DFT results

mullite-type Bi<sub>2</sub>Ga<sub>4</sub>O<sub>9</sub>, gap: HSE06; the Bethe-Salpeter equation (on r2SCAN's bands); BSE-calculated electron–hole binding energy of the lowest-lying spin-singlet exciton 0.427 eV; energy of the first bright exciton relative to the lowest singlet exciton 86 meV; energy spacing from the lowest singlet exciton (S<sub>1</sub>) to the first nondark one 86 meV; total oscillator strength of the first bright excitonic transition 0.30 per nm³; oscillator strength f of the lowest-energy bright exciton, maximized over light polarization 0.9 per nm³; E(S<sub>1</sub>) − E(T<sub>1</sub>) 227.4 meV
potassium magnesium sulfide (K<sub>2</sub>MgS<sub>2</sub>) [Ibam], gap: HSE06; the Bethe-Salpeter equation (on r2SCAN's bands); BSE-calculated electron–hole binding energy of the lowest-lying spin-singlet exciton 0.584 eV; energy of the first bright exciton relative to the lowest singlet exciton 170 meV; energy spacing from the lowest singlet exciton (S<sub>1</sub>) to the first nondark one 170 meV; total oscillator strength of the first bright excitonic transition 1.85 per nm³; oscillator strength f of the lowest-energy bright exciton, maximized over light polarization 5.5 per nm³; E(S<sub>1</sub>) − E(T<sub>1</sub>) 129.8 meV
double perovskite Sr<sub>2</sub>CaTeO<sub>6</sub>, gap: HSE06; the Bethe-Salpeter equation (on r2SCAN's bands); BSE-calculated electron–hole binding energy of the lowest-lying spin-singlet exciton 1.199 eV; energy of the first bright exciton relative to the lowest singlet exciton 838 meV; energy spacing from the lowest singlet exciton (S<sub>1</sub>) to the first nondark one 722 meV; E(S<sub>1</sub>) − E(T<sub>1</sub>) 304.4 meV
Ca5ZnO6 [C2/m]; the Bethe-Salpeter equation (on r2SCAN's bands); BSE-calculated electron–hole binding energy of the lowest-lying spin-singlet exciton 0.384 eV; energy spacing from the lowest singlet exciton (S<sub>1</sub>) to the first nondark one 0.000 meV
SbB<sub>3</sub>O<sub>6</sub> [C2], gap: HSE06; the Bethe-Salpeter equation (on r2SCAN's bands); BSE-calculated electron–hole binding energy of the lowest-lying spin-singlet exciton 1.017 eV; energy of the first bright exciton relative to the lowest singlet exciton 0.000 meV; energy spacing from the lowest singlet exciton (S<sub>1</sub>) to the first nondark one 0.000 meV; total oscillator strength of the first bright excitonic transition 2.74 per nm³; oscillator strength f of the lowest-energy bright exciton, maximized over light polarization 8.2 per nm³; E(S<sub>1</sub>) − E(T<sub>1</sub>) 1223.7 meV
Al<sub>10</sub>Si<sub>2</sub>O<sub>19</sub> [Pm], gap: HSE06; the Bethe-Salpeter equation (on r2SCAN's bands); BSE-calculated electron–hole binding energy of the lowest-lying spin-singlet exciton 0.667 eV; energy spacing from the lowest singlet exciton (S<sub>1</sub>) to the first nondark one 172 meV
(NS<sub>2</sub>)<sub>7</sub>(NTeS)(AsF<sub>6</sub>)<sub>8</sub> [Cm], gap: HSE06; the Bethe-Salpeter equation (on r2SCAN's bands); BSE-calculated electron–hole binding energy of the lowest-lying spin-singlet exciton 2.154 eV; total oscillator strength of the first bright excitonic transition 0.42 per nm³; oscillator strength f of the lowest-energy bright exciton, maximized over light polarization 1.3 per nm³; E(S<sub>1</sub>) − E(T<sub>1</sub>) 884.3 meV
Mg2TeBr2 [R-3m]; the Bethe-Salpeter equation (on r2SCAN's bands); BSE-calculated electron–hole binding energy of the lowest-lying spin-singlet exciton 0.154 eV; energy spacing from the lowest singlet exciton (S<sub>1</sub>) to the first nondark one 0.000 meV
Sr(NO3)2 [Pa-3]; the Bethe-Salpeter equation (on r2SCAN's bands); BSE-calculated electron–hole binding energy of the lowest-lying spin-singlet exciton 4.185 eV; energy of the first bright exciton relative to the lowest singlet exciton 2802 meV; energy spacing from the lowest singlet exciton (S<sub>1</sub>) to the first nondark one 2604 meV; E(S<sub>1</sub>) − E(T<sub>1</sub>) 405.0 meV
lanthanum indium oxide (La<sub>3</sub>InO<sub>6</sub>) [Cmc2<sub>1</sub>]; the Bethe-Salpeter equation (on r2SCAN's bands); BSE-calculated electron–hole binding energy of the lowest-lying spin-singlet exciton 0.452 eV; energy of the first bright exciton relative to the lowest singlet exciton 0.000 meV; energy spacing from the lowest singlet exciton (S<sub>1</sub>) to the first nondark one 0.000 meV; total oscillator strength of the first bright excitonic transition 0.31 per nm³; oscillator strength f of the lowest-energy bright exciton, maximized over light polarization 0.9 per nm³; E(S<sub>1</sub>) − E(T<sub>1</sub>) 198.4 meV
lithium magnesium zirconium oxide (Li<sub>2</sub>MgZrO<sub>4</sub>) [I-4m2], gap: HSE06; the Bethe-Salpeter equation (on r2SCAN's bands); BSE-calculated electron–hole binding energy of the lowest-lying spin-singlet exciton 0.599 eV; energy of the first bright exciton relative to the lowest singlet exciton 432 meV; energy spacing from the lowest singlet exciton (S<sub>1</sub>) to the first nondark one 432 meV; E(S<sub>1</sub>) − E(T<sub>1</sub>) 10.1 meV
cesium mercury bromide (CsHg<sub>2</sub>Br<sub>5</sub>) [P2<sub>1</sub>/m], gap: HSE06; the Bethe-Salpeter equation (on r2SCAN's bands); BSE-calculated electron–hole binding energy of the lowest-lying spin-singlet exciton 0.419 eV; energy of the first bright exciton relative to the lowest singlet exciton 5 meV; energy spacing from the lowest singlet exciton (S<sub>1</sub>) to the first nondark one 0.000 meV; total oscillator strength of the first bright excitonic transition 0.61 per nm³; oscillator strength f of the lowest-energy bright exciton, maximized over light polarization 1.8 per nm³; E(S<sub>1</sub>) − E(T<sub>1</sub>) 299.4 meV
β-Ge3N4 [P63/m]; the Bethe-Salpeter equation (on r2SCAN's bands); BSE-calculated electron–hole binding energy of the lowest-lying spin-singlet exciton 0.175 eV; energy spacing from the lowest singlet exciton (S<sub>1</sub>) to the first nondark one 175 meV; E(S<sub>1</sub>) − E(T<sub>1</sub>) 19.3 meV
calcium titanium tin oxide (Ca<sub>7</sub>Ti<sub>8</sub>SnO<sub>24</sub>) [I-4m2]; the Bethe-Salpeter equation (on r2SCAN's bands); BSE-calculated electron–hole binding energy of the lowest-lying spin-singlet exciton 0.344 eV; E(S<sub>1</sub>) − E(T<sub>1</sub>) 24.3 meV